{"formula": "amorphous InGaZnO_x (In/Ga/Zn molar ratio 1/3/6)", "case": "Zn atom (bonded to 4 O; 3.72 Å from the defect) at interstitial H (charge -1; as a hydroxyl; nearest metals Zn at 2.3 Å, Zn at 2.5 Å, Ga at 2.6 Å, Ga at 2.6 Å and Zn at 2.7 Å)", "xc": "HSE06 on r²SCAN geometries", "remark": "such values missed their lab check; a learned potential made the glass; it may ionize in a larger cell; metals trap two of the electrons, and in HSE06 such forms are almost never as stable as charge +1", "zinc-67 quadrupolar coupling C_Q [MHz]": 18.6}
{"formula": "AlEt3 adsorbed on bare GaN(10-10)", "case": "molecular adsorption, coverage 1.01 nm⁻²", "xc": "RPBE-D3//r²SCAN+rVV10", "remark": "not checked against measurements; counts from the monomer, though the vapour can be largely dimers; at best metastable, as a reacted form is lower in r2SCAN+rVV10", "energy of adsorption, negative when adsorption is favorable [eV]": -2.34}
{"formula": "α-cristobalite SiO2(101) with 4.9 single silanols per nm²", "case": "band of the antisymmetric deformation of CH3 bonded to Si (6 modes per cell) at the reacting site before the step O-SiMe3* + ZrCl4 → O-ZrCl3* + SiMe3Cl (earlier: SiMe3(NMe2) binds at O-H and loses NMe2 as HNMe2), 1.6 nm² cell", "xc": "DFT-PBEsol", "remark": "not checked against measurements", "infrared band strength per cell for out-of-plane polarisation [km/mol]": 11}
{"formula": "amorphous ternary oxide containing gallium and zinc in a mole ratio of 5 to 1", "case": "Ga atom (bonded to 5 O; 3.20 Å from the defect) at interstitial H (charge -1; as a hydroxyl; nearest metals Ga at 2.4 Å, Ga at 2.6 Å, Zn at 2.7 Å, Ga at 3.0 Å and Ga at 3.2 Å)", "xc": "LAK on r²SCAN geometries", "remark": "such values missed their lab check; a learned potential made the glass; metals trap two of the electrons; includes a lasting rearrangement of the glass", "⁷¹Ga QCC (C_Q) [MHz]": 6.2}